DFT results

PdKNaH2 in I4mm, no. 107 / DFT-r2SCAN / electron band mass 0.24 mₑ